compound & symmetry & functional & result \\
\hline
In4 Pd1 Rh1 Sr2 & No. 38 & r²SCAN & number of electrons in occupied 4d states per Rh atom 8.6; rhodium 4d band centre (filled states only, Fermi level at zero) -1.95 eV; number of electrons in occupied 4d states per Pd atom 9.4; palladium 4d band centre (filled states only, Fermi level at zero) -3.16 eV; number of electrons in occupied 5s states per In atom 1.2; indium 5s band centre (filled states only, Fermi level at zero) -5.64 eV \\
Cl4 Ti1 & No. 14 & r2SCAN+rVV10 & number of electrons in occupied 3d states per Ti atom 2.5; number of electrons in occupied 3p states per Cl atom 5.3; VBM-referenced center of mass of the occupied Cl 3p partial DOS -1.28 eV \\